r²SCAN predicts that Zr3As2 [Pnma, orthorhombic] has a mean Bader basin volume V_Bader of Zr of 16.8 Å³ and a mean Bader basin volume V_Bader of As of 25.4 Å³.
r²SCAN+U+rVV10 gives Co2TlCsCl6 [C2/c, monoclinic] a cell volume per atom of 29.0 Å^3/atom.
r²SCAN+rVV10 predicts that Ga2TeS2 [Cc, monoclinic] has a m*_DOS (electrons) of 0.29 mₑ, a Nc at 300 K of 4e+18 cm⁻³, an energy difference between the first and second conduction bands of 0.13 eV, a hole mass of 1.3 mₑ, a valence band DOS mass of 1.9 mₑ and a 300 K effective density of valence-band states NV of 6.3e+19 cm⁻³.
r²SCAN gives Hf6TaIn5 [Cmmm] an ε″ (interband, 0.5 eV) of 82, an ε″ (interband, 0.75 eV) of 50, an ε″ (interband, 1 eV) of 36, an ε″ (interband, 1.25 eV) of 29, an ε″ (interband, 1.5 eV) of 22 and an ε″ (interband, 2 eV) of 20.
r²SCAN predicts that Sc2Ir5Sb [Pbam] has a theoretical band gap of 0.00 eV.
r²SCAN gives Re2MnAc3N8 [P-3m1, trigonal] an average QTAIM charge of Mn of 1.38 e, an average QTAIM charge of Ac of 2.12 e, an average QTAIM charge of Re of 2.10 e and an average QTAIM charge of N of -1.49 e.
r²SCAN+rVV10 gives GaIn2As3 [I-4m2, tetragonal] a conduction-band effective mass of 0.03 mₑ.
r²SCAN predicts that MnYBaS4 [P-1, triclinic] has a largest spin magnetic moment in an atom-centered sphere of 3.45 μ_B.
r²SCAN predicts that Mg3CrHf2N6 [C2/m] has an occupation n_3d per Cr atom of 4.3, an occupied Cr 3d band centre relative to EF of -2.45 eV, an occupation n_5d per Hf atom of 2.1, an occupied Hf 5d band centre relative to EF of -3.61 eV, an occupation n_2p per N atom of 4.5 and an occupied N 2p band centre relative to EF of -2.81 eV.
r²SCAN gives Ni6Lu3Si2 [Im-3m, cubic] an ε″ (interband, 0.5 eV) of 91, an ε″ (interband, 0.75 eV) of 64, an ε″ (interband, 1 eV) of 31, an ε″ (interband, 1.25 eV) of 22, an ε″ (interband, 1.5 eV) of 34 and an ε″ (interband, 2 eV) of 28.
HSE gives TaAc2NaO6 [P21/c, monoclinic] a theoretical direct gap Eg^dir of 5.91 eV, a theoretical band gap with SOC of 5.75 eV and a theoretical Eg^dir (with SOC) of 5.82 eV.
r²SCAN predicts that La2Ge3Si [Pmm2] has a real part of the dielectric function at 633 nm of -4.5 and an optical dielectric constant (imaginary part, 633 nm) of 15.